{"compound": "Hg3GeF6", "space_group": "C2/m", "method": "HSE06", "calculated smallest direct gap [eV]": 2.96}
{"compound": "K3BAs2", "space_group": "C2/c, #15", "method": "r2SCAN+rVV10", "calculated smallest direct gap [eV]": 1.73}
{"compound": "β-antimony tribromide", "method": "HSE06", "calculated smallest direct gap [eV]": 3.95}
{"compound": "lithium barium uranium nitride LiBaUN3", "space_group": "Cmcm, #63", "method": "r2SCAN+rVV10", "calculated smallest direct gap [eV]": 1.44}
{"compound": "lithium vanadium tungsten oxide LiVWO6", "space_group": "Cm, #8", "method": "HSE06", "calculated smallest direct gap [eV]": 4.42}
{"compound": "BiOHS", "space_group": "P2_1, #4", "method": "HSE06", "calculated smallest direct gap [eV]": 2.42}
{"compound": "GaAsH2Cl2", "space_group": "Imm2, #44", "method": "HSE06", "calculated smallest direct gap [eV]": 3.89}
{"compound": "CH5B5", "space_group": "P-1, #2", "method": "HSE06", "calculated smallest direct gap [eV]": 7.06}